We ran r2SCAN+rVV10 on Ba3InN (Pm-3m) and found that its theoretical density is 5.22 g/cm³, its energy above the convex hull of competing phases is 69 meV/atom, its cohesive energy (E_coh) is 3.37 eV/atom and its DOS at E_F is 0.71 per eV per atom.

We ran r2SCAN on AsRhSc (P-62m) and found that its theoretical density is 7.55 g/cm³, its cohesive energy (E_coh) is 5.32 eV/atom and its DOS at E_F is 0.66 per eV per atom.